Calculated properties

* bare (001) surface of monoclinic HfO2, surface Hf atom (bonded to 5 O and H, and to 2 C of the adsorbate; 0.8 Å below the adsorbate-free surface's top heavy atom) beside intact adsorbed ZnEt2, coverage = 0.95/nm2: r2SCAN ΔSCF on r2SCAN+rVV10 geometries (remark: its lab check passed, but had no case like this; the surface is metastable, as it has a lower form; less sure for a transition metal in a compound) core-level Hf 4f7/2 binding-energy shift (relative to the substrate's own line) 0.11 eV, initial-state part of the Hf 4f7/2 shift (relative to the substrate's own line) 0.10 eV, final-state (screening) part of the Hf 4f7/2 shift (relative to the substrate's own line) 0.01 eV